transition-state theory on rev-vdW-DF2//r²SCAN+rVV10 predicts that the reaction N2H4 → NHNH2* + H* (dissociative adsorption) on bare monoclinic ZrO2(-111) (1.33 nm² cell) (remark: r2SCAN+rVV10 missed its lab check on barriers; a higher saddle may lie on the way) has a log10(k/s⁻¹) from the adsorbed state at 100 °C of 1.9, a log10(k/s⁻¹) from the adsorbed state at 200 °C of 4.2, a log10(k/s⁻¹) from the adsorbed state at 300 °C of 5.8 and a log10(k/s⁻¹) from the adsorbed state at 400 °C of 6.9.
r²SCAN ΔSCF predicts that the V$_\text{O}$-V$_\text{O}$ complex in hafnon (HfSiO$_4$) (charge +2, atom: O with 1 Si at 1.66 Å and 2 Hf at 2.09 to 2.27 Å, 2.4 Å from the defect) (remark: such values missed their lab check) has an O 1s BE shift vs. pristine crystal of 0.93 eV, an initial-state contribution to the O 1s core-level shift relative to the perfect crystal of 1.04 eV and a final-state contribution to the O 1s core-level shift relative to the perfect crystal of -0.11 eV.
ωB97M-V/SMD//B3LYP-D4 predicts that aqueous Zr–N bond cleavage by H$_2$O$_2$ (O–O bond intact) in the ZrF$_3$-NHZr(OH)$_3$ cluster model of an oxidized zirconium nitride surface (3 added explicit waters, c(etchant) = 1 mol/L, via initial addition of the new group to the metal) (remark: this method missed its lab check; includes the metal's uptake of water; the metal may hold too few waters; forms with a further bridge, which can be much lower, were left out) has an E$_{el}$(product complex) − E$_{el}$(separated reactants) of -314.2 kJ/mol.
rev-vdW-DF2 predicts that the reaction Ru(CH2CHCHCH2)(PhEt)* → Ru(CH2CHCHCH2)* + PhEt* on Ru(10-15) precovered with 11.8 H per nm² (1.69 nm² cell, PhEt: ethylbenzene) (remark: this method missed its lab check on clean surfaces' barriers; the clean surface's value is doubtful) has a transition-state energy relative to that on the clean surface, both referenced to the gas phase of 1.53 eV.
r²SCAN+rVV10 predicts that Nb_4/α-cristobalite SiO$_2$(101), F coverage 4.9 per nm² (lowest-energy structure lying parallel to the surface) has a shortest Nb-Nb distance in the cluster of 2.24 angstrom, a distance to the nearest surface F atom of 2.17 angstrom, a cluster net charge from Bader analysis of 1.18 e, a Σm_Hirshfeld over the cluster atoms (spin only) of 1.9 μ_B and an E$_{adh}$ (vs. isolated cluster at its as-adsorbed geometry, positive if bound) of 2.29 eV.
DFT-r2SCAN gives Sb on La's site in hexagonal La2O3 [P-3m1] (net spin 1 μB at charge +1 and 0 μB at charge 0) (remark: one charge is never the lowest (negative U); the host also self-traps holes; such barriers missed their lab check, and real ones can be far lower) a Marcus hole-capture barrier, q = 0 of 0.00 eV.
DFT-HSE06 predicts that Ir$_\text{Sn}$ in rutile SnO$_2$ (lowest-energy configuration for each charge state) (remark: the supercell may bias an open shell's anisotropy; not checked against measurements) has a strain derivative of the defect formation energy, dE_f/dε, for biaxial tension in the (001) plane, q = +2, E$_F$ at the VBM of 126 meV/% and a strain derivative of the defect formation energy under uniaxial tension along [100], charge state +2, Fermi level at the VBM of 26 meV/%.
DFT-r2SCAN gives Mo$_\text{i}$ in ordered Mg$_{0.5}$Zn$_{0.5}$O [Pmc2$_1$] (ordered alloy) (remark: the guest may have taken a host atom's site; this charge state isn't settled) a QTAIM charge of the Mo atom with the defect in the +4 charge state of 2.15 e.
r²SCAN ΔSCF on r²SCAN+rVV10 geometries gives an N atom (in a molecule with no bond to the surface; bonded to H, C and N; donating an H bond to O) of intact adsorbed 1,2,4-triazole on hydroxyl-terminated α-Al$_2$O$_3$(0001) at a bridging OH coverage of 15.3 nm⁻² (adsorbed at a surface density of 0.73 × 10¹⁴ per cm²) (remark: not checked against measurements) a core-level N 1s binding-energy shift (relative to N bonded to H, C and N in gaseous triazole) of -2.18 eV, an initial-state part of the N 1s shift (relative to N bonded to H, C and N in gaseous triazole) of -1.05 eV and a final-state (screening) part of the N 1s shift (relative to N bonded to H, C and N in gaseous triazole) of -1.13 eV.
r²SCAN+rVV10//rev-vdW-DF2 gives the reaction N2* → 2 N* on Al/Cu-terminated θ-CuAl2(101) (remark: not checked against measurements; the surface itself rearranges) a reaction energy relative to isolated adsorbed species, without coadsorbate interactions of -2.51 eV.
LAK on r²SCAN geometries predicts that a Ga atom (bonded to 5 O; 2.97 Å from the defect) at interstitial H (charge +1; as a hydroxyl; nearest metals Ga at 2.4 Å, Ga at 2.4 Å, Ga at 3.0 Å, Ga at 3.1 Å and In at 3.4 Å) in amorphous oxide of In and Ga in the atomic ratio 1:2 (remark: such values missed their lab check; a learned potential made the glass) has a nuclear quadrupole coupling constant C_Q of ⁷¹Ga of 14.2 MHz.
r²SCAN+rVV10 gives the reaction Zr-O + NH3 → Zr-NH2 + H-O of one molecule with one Zr-O bond in amorphous ZrSiO4 (at one 1.99 Å bond picked as typical, with the attacked Zr bonded to 6 O, and the leaving O to 3 Zr at angles of 107° and 119° to the bond, with the molecule beside it, before it reacts) (remark: a learned potential made the glass; other bonds change too) a Bader effective charge of the Zr being attacked of 2.66 e, a partial charge (Bader) on the leaving O of -1.31 e, an atoms-in-molecules (AIM) net charge of the molecule's nitrogen of -1.32 e and a net atomic charge of the transferred H from Bader analysis of 0.44 e.
r²SCAN with semicore states predicts that an O atom (bonded to 2 In and 2 Zn at 1.97 to 2.34 Å) in amorphous oxide of In and Zn in the atomic ratio 5:1 (defect-free quenched configuration #4) (remark: such values missed their lab check; a learned potential made the glass) has an oxygen-17 quadrupolar coupling C_Q of 2.33 MHz.
DFT-PBEsol gives random substitution of silicon by sulfur in NiSi [Pnma] (Si-site fraction 12%, overall site fraction 6.2/100) a shortest S–S distance of 2.84 angstrom, a minimum S–Si nearest-neighbor distance of 2.67 angstrom, a minimum S–Ni nearest-neighbor distance of 2.17 angstrom, a shortest Si–Si distance of 2.57 angstrom, a minimum Si–Ni nearest-neighbor distance of 2.23 angstrom and a shortest Ni–Ni distance of 2.51 angstrom.
r²SCAN + Landauer transport predicts that the Mg-decorated Σ19 (116)/[1-10] STGB in BCC Mo (substitutional solute on the Mo site, 1.63 atoms nm⁻²) (remark: this method missed its lab check on pure metals' clean boundaries; may not be converged) has an added area-specific resistance vs. the undoped boundary of 0.031 fΩ m², a resistance-area product of 0.882 fΩ m², an average probability of electron reflection of 52.1 % and a G/A (Landauer) of 0.5909 ×10¹⁵ S/m².
r²SCAN+rVV10 gives the reaction La-O + H2 → La-H + H-O of one molecule with one La-O bond in glassy LaAlO$_3$ (minimum over the sampled bonds of this type) (remark: barely checked against measurements; a learned potential made the glass; probably about 0.2 eV too low, to judge by coupled cluster on molecules; the search is unsure in glasses with a metal; the attacked bond doesn't fully break) a transition-state energy relative to the gas-phase molecule and pristine glass of 0.28 eV.
DFT-HSE06 predicts that the Li$_\text{Ga}$-F$_\text{i}$ complex in GaN (charge -2, spin 1/2, about Cs symmetry, nucleus: Ga with 4 N at 1.93 to 1.98 Å, 1.93 Å from the atom with the most spin, mean of 2 alike) (remark: the isotropic part lacks core polarization) has a gallium-69 hyperfine parameter along the principal axis of weakest coupling of -76.4 MHz, a ⁶⁹Ga principal hyperfine coupling constant (second largest in magnitude) of -77.8 MHz and a principal value of A(⁶⁹Ga) with the greatest magnitude of -82.4 MHz.
LAK on r²SCAN geometries predicts that an O atom (bonded to 2 In and 2 Zn; 2.52 Å from the defect) at an O vacancy holding one H (charge +1; as H on metal; the missing O was bonded to 1 In and 3 Zn; nearest metals Zn at 1.9 Å, Zn at 2.0 Å, In at 2.3 Å, Zn at 2.6 Å and Zn at 3.4 Å) in amorphous oxide of In and Zn in the atomic ratio 1:2 (remark: such values missed their lab check; a learned potential made the glass) has an oxygen-17 quadrupolar coupling C_Q of 1.95 MHz.
LAK on r²SCAN geometries predicts that a Zn atom (bonded to 4 O at 1.90 to 1.99 Å) in amorphous mixed oxide of indium, gallium and zinc in the atomic proportions 5:1:6 (defect-free quenched configuration #6) (remark: such values missed their lab check; a learned potential made the glass) has a QCC C_Q for Zn-67 of 22.3 MHz.
harmonic transition-state theory on rev-vdW-DF2 gives CH$_3$CH$_2$CHC* → CH$_3$CHCHC* + H* on the Si/Ti-terminated C54-TiSi$_2$(131) surface (lattice parameters a < b < c) (remark: this method missed its lab check on barriers) a log10 k$_f$(200 °C) in s⁻¹ of 10.4, a log10 k$_f$(300 °C) in s⁻¹ of 11.0, a log10 k$_f$(400 °C) in s⁻¹ of 11.3 and a log10 of the reverse rate constant in s⁻¹ at 300 °C, per site at unit coverages of 10.0.
HSE06 on r²SCAN geometries predicts that a Zn atom (bonded to 5 O; to 4 O without the defect; 2.34 Å from the defect) at interstitial H (charge -1; as a hydroxyl; nearest metals Zn at 2.3 Å, Zn at 2.4 Å, Zn at 2.5 Å, Zn at 2.6 Å and In at 2.8 Å) in amorphous In-Ga-Zn oxide (In:Ga:Zn = 2:1:3) (remark: such values missed their lab check; a learned potential made the glass; metals trap two of the electrons, and in HSE06 such forms are almost never as stable as charge +1; includes a lasting rearrangement of the glass) has a QCC C_Q for Zn-67 of 12.6 MHz.
optB86b-vdW on r²SCAN geometries predicts that In diffusion via vacancies in Ti$_5$Si$_3$ [P6$_3$/mcm] (at a Ti lattice site with a paired Ti vacancy, rich limits bounded by the pure elements or by spontaneously forming vacancies, no competing compounds included) (remark: the same calculation in r2SCAN missed its lab check; an upper bound; diffusion in real samples may be far faster) has an activation energy of diffusion with equilibrium vacancies, Ti-rich of 5.17 eV and an activation energy of diffusion with equilibrium vacancies, Si-rich of 3.93 eV.
HSE06 on r²SCAN geometries gives R3m InGaZnO$_4$ with 11.1% of the In atoms replaced by Pb (1.4×10²¹ cm⁻³) (non-SOC calculation, crystal with distinct Ga and Zn layers, ordered array of charge-neutral dopants, undoped lattice constants from r2SCAN) (remark: not checked against measurements; the conduction band edge is ill-defined) a doping-induced conduction band edge shift ΔE$_c$ for the lowest split level (majority spin) of -1.357 eV, a percentage spectral weight in the lowest-lying majority-spin level of the split conduction band bottom of 43 %, a shift ΔE of the second-lowest CBM-derived majority-spin level upon doping of 0.642 eV and a SW of the second-lowest conduction-band-edge sublevel, majority spin of 56 %.
DFT-HSE06 gives the S$_\text{N}$-Ti$_\text{Al}$ complex in AlN (charge 0, spin 1, about C3v symmetry, nucleus: S with 3 Al at 2.20 Å and 1 Ti at 2.35 Å, part of the defect, 2.35 Å from the atom with the most spin) a ³³S nuclear quadrupole coupling constant of 3.14 MHz, an EFG asymmetry parameter η of 0.00, a N↑ − N↓ in the atom's Voronoi cell of 0.073 electrons, a s-projected spin magnetization within the atom's PAW sphere of -0.004 electrons, a net p-electron spin within the atom's projector augmented-wave sphere of -0.015 electrons and a d contribution to the site's PAW-sphere spin magnetisation of 0.026 electrons.
ωB97M-V/SMD//B3LYP-D4 gives OH⁻-mediated Si–O bond breaking with N(CH$_3$)$_4$⁺ participation in the SiO$_2$ model compound Si(OH)F$_2$-OSi(OH)$_3$ in water (microsolvated by 3 additional H2O, c(preassociated etchant) = 1 mol/L, associative path) (remark: this method missed its lab check) a gas-phase electronic term ΔE‡_gas of the Gibbs energy of activation at 25 °C of 66.3 kJ/mol, an implicit solvation contribution to the free energy barrier at 25 °C of 8.8 kJ/mol, a zero-point component ΔE$_{ZPE}$ of the Gibbs activation energy at 25 °C of -2.8 kJ/mol, a thermal enthalpy contribution to ΔG‡ at 25 °C of -2.2 kJ/mol and a −TΔ‡S (25 °C) of 3.3 kJ/mol.
DFT-r2SCAN predicts that an O atom (bonded to 2 In, 1 Ga and 1 Zn; 3.42 Å from the defect) at an O vacancy (charge 0; the missing O was bonded to 2 In and 1 Ga; nearest metals Ga at 1.5 Å, In at 2.4 Å, In at 2.5 Å, Zn at 2.9 Å and Ga at 2.9 Å) in amorphous mixed oxide of indium, gallium and zinc in the atomic proportions 2:3:1 (remark: not checked against measurements; a learned potential made the glass; with the core hole its sign may differ) has an initial-state contribution to the O 1s binding energy shift from the average over O atoms in the defect-free film of -0.57 eV and an initial-state O 1s core-level binding energy shift relative to the same atom in the defect-free structure of -0.18 eV.
PBEsol on rescaled r²SCAN geometries predicts that a free-standing [111] nanowire (d = 0.59 nm) of Mo$_3$Si [Pm-3n] (16 atoms/cell, cell formula Mo$_{12}$Si$_4$) (remark: not checked against measurements) has an E − E$_{bulk}$ per atom at 0 K of 1.947 eV per atom and a surface excess energy based on nominal area at 0 K of 3.20 J/m².
ωB97X-D3(BJ) gives the transition state of the gas-phase ligand exchange Ru(dmpd)2 + AlCl3 → Ru(dmpd)Cl + Al(dmpd)Cl2 (singlet path, step 1 of 2; dmpd: 2,4-dimethylpentadienyl) a Ru–C distance (bond broken in the reaction) of 2.18 angstrom, a Ru-C Mayer bond order (bond broken by the reaction) of 2.04, an Al–Cl distance (bond broken in the reaction) of 2.15 angstrom, an Al-Cl Mayer bond order (bond broken by the reaction) of 0.98, a ruthenium–chlorine distance for the bond that the reaction forms of 3.41 angstrom and a bond order (Mayer) of the Ru–Cl bond formed on going from reactants to products of 0.10.
DD-RSH-CAM predicts that a vanadium-on-Li substitution in ferroelectric LiNbO$_3$ (remark: less sure for a partly filled d or f shell; the carriers may be the host's own; a charge may not be stable; this method missed its lab check) has a transition level ε(0/-2) measured from the VBM of 5.44 eV and a transition level ε(0/-2) measured down from the CBM of 0.76 eV.
r²SCAN+rVV10//rev-vdW-DF2 predicts that the reaction Mo((CH3)3CN)2(N(CH3)2)2* → Mo(CH3C(CH2)(CH3)N)((CH3)3CN)(N(CH3)2)2* + H* on Si-terminated tetragonal MoSi2(112) precovered with 4.8 H per nm² (simulation cell of 1.65 nm² in the surface plane) (remark: the same calculation in rev-vdW-DF2 missed its lab check on clean surfaces' barriers) has an E$_a$ from the adsorbed reactant of 1.91 eV and an E$_{TS}$ − E(gas-phase reactant) of -1.34 eV.
ωB97M-V/C-PCM//B3LYP-D4 gives aqueous-phase silicon–nitrogen bond hydrolysis assisted by H3PO4 in silicon nitride modeled as the SiF3-NHSi(OH)3 cluster (3 additional explicit water molecules, 1 M etchant, associative mechanism) (remark: this method missed its lab check) a Gibbs energy change ΔG for forming the prereaction complex from the separated reactants at 25 °C of 19.4 kJ/mol, a first transition-state free energy referenced to the reactants at infinite separation (silicon–oxygen bond formation, 25 °C) of 34.2 kJ/mol, a G(first intermediate, adduct) − G(separated reactants) at 25 °C of 15.1 kJ/mol, a ΔG of TS2 vs. separated reactants (H transfer, 25 °C) of 34.7 kJ/mol, a ΔG of the second intermediate vs. separated reactants (adduct, 25 °C) of -9.9 kJ/mol and a Gibbs free energy of TS3 (Si-O bond formation) relative to the separated reactants at 25 °C of 9.1 kJ/mol.
DFT-r2SCAN predicts that a near-interfacial O_i defect in the SiO$_2$-on-4H-SiC(1-100) structure (amorphous SiO$_2$ layer, 0.1 Å away from interface 2, bonded to 3 silicon atom(s) when the charge is +2 and 2 when it is -2) (remark: one site in one model; includes a wider rearrangement of the stack; the defect moves or rebonds away from this site; the same calculation in HSE06 missed its lab check) has an E$_t$ − E$_v$ (+1/0), 4H-SiC of 0.97 eV.